Simulation summary

## ScInS2 [R3m], external pressure of 1 GPa
SevenNet-l3i5 (machine-learned potential) results
volume per atom: 22.2 Å^3/atom